Simulation summary

Ru2NiSi6 (space group I4/mmm, No. 139), on the lattice of Co2NiSi6; LAK; DOS within ~0.2 eV of EF 0.379 states/eV per atom
HfGeSi4N8 (space group F-43m, No. 216); revPBE; mh* (harmonic average over directions) 1.323 m_0
ScCu2GaO4 (space group P-3m1, No. 164), on the lattice of ScCu2InO4; MACE-MPA-0 (machine-learned potential); softest optical mode frequency at q = 0 (negative if unstable) 47.72 cm^-1
ordered K0.8Na0.2Cl (space group I4/m, No. 87); PBE; volume per atom 30.4 Å3/atom